First-principles data

| compound | space group | system | method | remark | result |
|---|---|---|---|---|---|
| CoYC | P42/mmc, no. 131 | - | r2SCAN meta-GGA | - | volumetric mass density 5.80 g/cm3; E_hull (compound itself excluded from the hull) -42 meV atom⁻¹; cohesive energy per atom 5.86 eV/atom; total density of states (TDOS) at E_F 0.33 per eV per atom |
| CrTiGe | P-62m, no. 189 | double counting: fixed, bands: pbesol, kelvin: 600 | PBEsol+DMFT at 600 K with a fixed double counting, paramagnetic | - | band gap of the paramagnetic state from DMFT 0.0 eV; m*/m_DFT from DMFT 2.63; Sommerfeld coefficient γ per formula unit from DMFT 41.5 mJ/(mol K²); local magnetic moment at long times in dynamical mean-field theory 1.63 Bohr magnetons; instantaneous local moment from dynamical mean-field theory 2.58 Bohr magnetons |
| Nb6MnO4 | P4/mmm, no. 123 | double counting: following, bands: r2scan, kelvin: 600 | r2SCAN+DMFT at 600 K | - | magnetic-ion PDOS normalized to the total DOS at the poorer DMFT gap edge (0 when the gap is absent or determined by a wide band) 0.00 % |
| W5SrSi3 | Pmma, no. 51 | - | r2SCAN meta-GGA | the magnetic order is undecided | largest atom-resolved magnetic moment 0.08 Bohr magnetons; μ_0M_s 0.01 T; absolute DOS spin polarization at E_F 3 %; energetic preference for ferromagnetism over the lowest-lying alternative ordering 1 meV per magnetic atom |